DFT results

- amorphous InGaZnO4 of low density (5.24 g/cm³), Ga atom (neighbours O at 1.84, 1.87, 1.88 and 1.94 Å; nearest metal Zn at 3.05 Å; 3.89 Å from the defect) at an O vacancy (charge +1; the missing O was bonded to 2 Ga and 1 Zn; nearest metals Ga at 1.8 Å, Ga at 1.8 Å, Zn at 2.1 Å, Zn at 2.9 Å and Zn at 3.6 Å): HSE06 on r2SCAN geometries (remark: not checked against measurements; a learned potential made the glass; the structure isn't a minimum in HSE06; this method's Ga and In couplings were 30 to 70% too small in two measured radicals; the isotropic part lacks core polarization; this form is never the stable one in HSE06) a_iso for ⁶⁹Ga 77.4 MHz, principal hyperfine parameter A_ii(⁶⁹Ga), smallest by absolute value 74.1 MHz, principal value of A(⁶⁹Ga) with the second-largest magnitude 74.5 MHz, principal ⁶⁹Ga hyperfine coupling constant of largest magnitude 83.7 MHz
- amorphous mixed oxide of indium, gallium and zinc in the atomic proportions 3:2:1, In atom (neighbours O at 2.04, 2.06, 2.07 and 2.07 Å; nearest metal Ga at 3.27 Å; 5.02 Å from the defect) at an O vacancy (charge +1; the missing O was bonded to 1 In, 1 Ga and 1 Zn; nearest metals Ga at 1.9 Å, Zn at 2.5 Å, In at 2.6 Å, In at 3.1 Å and Ga at 3.4 Å): HSE06 on r2SCAN geometries (remark: a learned potential made the glass; it may ionize in a larger cell; this form is never the stable one in HSE06) s-orbital spin population in the atom's PAW sphere 0.006 electrons, atomic p spin population (PAW sphere) 0.003 electrons, net spin of d character in the atom's projector augmented-wave sphere 0.001 electrons